{"compound": "electron-attachment-induced fragmentation of vapor-phase CH2FCl into CHFCl⁻ and neutral H", "method": "CCSD(T)//ωB97X-D3(BJ)", "remark": "not checked against measurements", "thermochemical threshold energy at 0 K [eV]": 3.06}
{"compound": "elementary step MoO2NBr* → MoO2N* + Br* on β-Mo2N(001) (Mo/N termination)", "method": "r2SCAN+rVV10//rev-vdW-DF2", "remark": "the same calculation in rev-vdW-DF2 missed its lab check", "activation barrier from the adsorbed reactant [eV]": 0.02}
{"compound": "Ir(CH2CHCH2)(CH2CCH2) on the silicon-terminated IrSi(011) surface, Miller index referred to axes b < a < c", "method": "r2SCAN+rVV10//rev-vdW-DF2", "remark": "the same calculation in rev-vdW-DF2 missed its lab check", "formation energy (against Ir(s), CH4(g) and H2(g)) [eV]": 5.12}
{"compound": "the gas-phase ion-pair formation e⁻ + MeN=CH2 → CH2NCH2⁺ + H⁻ + e⁻", "system": "parent molecule: N-methylmethanimine", "method": "CCSD(T)//ωB97X-D3(BJ)", "remark": "not checked against measurements", "thermochemical threshold energy at 0 K [eV]": 9.86}
{"compound": "aqueous-phase reaction of HF with the borosilicate glass cluster model SiF3-OB(OH)3⁻ that breaks the Si–O bond", "system": "3 additional explicit water molecules, 1 M etchant, associative mechanism", "method": "ωB97M-V/SMD//B3LYP-D4", "remark": "this method missed its lab check", "electronic energy of the third intermediate relative to the separated reactants (adduct) [kJ/mol]": -100.3, "electronic energy of the fourth transition state relative to the separated reactants (H transfer) [kJ/mol]": -86.6, "electronic energy of the fourth intermediate relative to the separated reactants (adduct) [kJ/mol]": -92.2, "electronic energy of the fifth transition state relative to the separated reactants (Si-O breaks) [kJ/mol]": -75.2, "electronic energy of the product complex relative to the separated reactants [kJ/mol]": -84.5}
{"compound": "gaseous ReOF", "system": "name: fluorooxorhenium", "method": "CCSD(T)//ωB97X-D3(BJ)", "remark": "not checked against measurements", "vertical ionization energy [eV]": 9.13, "adiabatic ionization energy [eV]": 9.11, "vertical electron affinity [eV]": 1.97, "adiabatic electron affinity [eV]": 2.32, "anion vertical detachment energy [eV]": 2.40}
{"compound": "Y,Ta-codoped polar orthorhombic Hf0.5Zr0.5O2 (Pca2₁) with 6.25% Y and 6.25% Ta on the cation sites", "system": "unstressed, one Hf14Zr14Y2Ta2O64 SQS, uniform polarization inversion, SA-type oxygen displacement across the cation planes, Pbcm structure on the path", "method": "r2SCAN+rVV10", "volume per cation site (at the transition state) [Å³]": 32.87, "calculated band gap (at the transition state) [eV]": 4.2}
{"compound": "clean W(110)", "system": "reaction SiMe(NMe2)3 → SiMe(NMe2)2* + NMe2* (SiMe(NMe2)3 = tris(dimethylamino)(methyl)silane), A = 1.13 nm² per cell", "method": "rev-vdW-DF2//r2SCAN+rVV10", "remark": "not checked against measurements", "reaction energy (from the separated reactants to the adsorbed products, with the surface annealed) [eV]": -3.42}
{"compound": "Ni2NbAl", "space_group": "Fm-3m", "system": "r2SCAN structure", "method": "PBEsol + Boltzmann transport with a constant relaxation time", "remark": "the same calculation in r2SCAN missed its lab check on Hall coefficients for a constant mean free path; the lattice has imaginary phonons at 295 K in one or more functionals", "ordinary weak-field Hall coefficient at 295 K (negative if electron-like) [×10⁻¹⁰ m³/C]": 1.47}
{"compound": "monoclinic ZrO2", "system": "point defect S(O), O site with Zr coordination number 3 and average bond distance 2.09 Å, supercell moment 1 μB for charge +1, 0 μB for charge 0", "method": "DD-r2SCAN", "remark": "it has rearranged away from the named sites; one charge is never the lowest (negative U); the host also self-traps holes; such barriers missed their lab check, and real ones can be far lower", "classical capture barrier from the configuration-coordinate curves (hole capture at charge 0) [eV]": 0.38, "Marcus capture barrier (hole capture at charge 0) [eV]": 0.09}
{"compound": "α-Al2O3", "space_group": "R-3c", "system": "point defect V(Al), charge 0, spin 3/2, about C3 symmetry, nucleus: O with 4 Al at 1.86 to 2.08 Å, 2.29 Å from the atom with the most spin, mean of 3 alike", "method": "HSE06", "remark": "the ground state is unsure", "principal ¹⁷O hyperfine value (smallest in size) [MHz]": -3.05, "principal ¹⁷O hyperfine value (middle in size) [MHz]": -3.11, "principal ¹⁷O hyperfine value (largest in size) [MHz]": -27.8, "core-polarization part of the isotropic ¹⁷O hyperfine coupling [MHz]": 6.73}
{"compound": "Ru(0001)-p(2×2)-O (θ = 1/4, hcp sites)", "system": "C atom (bonded to 3 H and Hf, and to Ru of the surface) of intact adsorbed HfCp2Me2, areal coverage of 0.99 per square nanometer", "method": "PBEsol ΔSCF on r2SCAN+rVV10 geometries", "remark": "not checked against measurements; at best metastable, as a reacted form is lower", "core-level C 1s binding-energy shift (relative to C bonded to 3 H and Hf in gaseous HfCp2Me2, after adding the adsorbate-free surface's work function) [eV]": 0.78}